Calculated properties

| crystal | space group | system | functional | remark | result |
|---|---|---|---|---|---|
| ordered HgS0.125Se0.875 | P3m1 | - | DFT-PBEsol | - | volume 28.4 Å³/atom |
| ordered Ta2.5Nb0.5C2 | P4/m | - | DFT (r2SCAN) | - | volume 12.0 Å³/atom |
| YCo4Ga | F-43m | - | DFT (r2SCAN) | without LO-TO splitting | highest zone-center phonon frequency 287 cm-1 |
| ordered Ta0.5Nb0.5BiO5 | Amm2 | - | DFT (r2SCAN) | - | mean electronic relative permittivity 4.316; long-wavelength refractive index (mean over directions) 2.077 |
| LaIrZn | P-6m2 | - | DFT (LDA) | doubtful | mean Fermi velocity 3.751 10⁵ m/s |
| CuCl3 | C2/m | - | r2SCAN+D3(BJ) | not the ground state; without LO-TO splitting | highest zone-center phonon frequency 294 cm-1 |
| Sr5MgS6 | C2/m | - | DFT-PBEsol | - | mean electronic relative permittivity 5.025; long-wavelength refractive index (mean over directions) 2.242 |
| Cs2SiCl4Br2 | I4/mmm | - | DFT (r2SCAN) | - | formation energy -1.70 eV/atom |
| LuTiN2 | R-3m | - | HSE03 | without LO-TO splitting | highest zone-center phonon frequency 619 cm-1 |
| ordered Cd0.4Hg0.4Zn0.2S | I-4m2 | -1.5% biaxial strain in the (001) plane, other dimensions held | hybrid DFT (HSE06) | - | lowest optical phonon at the zone centre (negative if imaginary) 27.66 cm⁻¹ |
| K2BaPtO4 | I-4m2 | - | DFT-PBEsol | without LO-TO splitting | highest zone-center phonon frequency 698 cm-1 |
| Mg3Y2Sc | P4/mmm | - | hybrid DFT (HSE06) | - | volume 26.3 Å³/atom |